Computed values

compound; space group; case; functional; remark; result
Ti2VMoC4; R3m; tungsten on the vanadium site, 1 in 4; HSE06; doubtful: it includes the strain energy of another functional's geometry; ΔE_sub 0.87 eV
Na3LiN12; C2/m; -; HSE06+BSE; -; binding energy of the lowest zero-momentum exciton 3.163 eV
(0 0 1)-oriented WPt8 surface; I4/mmm; 7.8 Å film; optPBE-vdW; doubtful: it includes the strain energy of another functional's geometry; specific surface energy 2.18 J/m²
CaRhBi2; P4/nmm; -; r2SCAN; -; average volume per atom 25.7 Å³ per atom